DFT results

| Crystal | System | Method | Remark | log10 k at 100 °C (high-pressure limit, k in cm³ molecule⁻¹ s⁻¹) | log10 k at 200 °C (high-pressure limit, k in cm³ molecule⁻¹ s⁻¹) | log10 k at 300 °C (high-pressure limit, k in cm³ molecule⁻¹ s⁻¹) | log10 k at 400 °C (high-pressure limit, k in cm³ molecule⁻¹ s⁻¹) |
|---|---|---|---|---|---|---|---|
| gas-phase protolysis Ru(EtCp)(dmpd) + HCl → Ru(dmpd)Cl + EtCpH | EtCpH: 1-ethylcyclopentadiene, dmpd: 2,4-dimethylpentadienyl | transition-state theory with Eckart tunneling on PW6B95-D3(BJ)//ωB97X-D3(BJ) | the same calculation in ωB97M-V missed its lab check on rates | -28.9 | -25.7 | -23.6 | -22.1 |
| gas-phase protolysis Ru(C2H5)Cp(CO)2 + N2H4 → Ru(NH2NH)(C2H5)(CO)2 + CpH | - | transition-state theory with Eckart tunneling on PW6B95-D3(BJ)//ωB97X-D3(BJ) | the same calculation in ωB97M-V missed its lab check on rates; part of the path wasn't followed, so the barrier may be higher | -30.9 | -27.6 | -25.4 | -23.8 |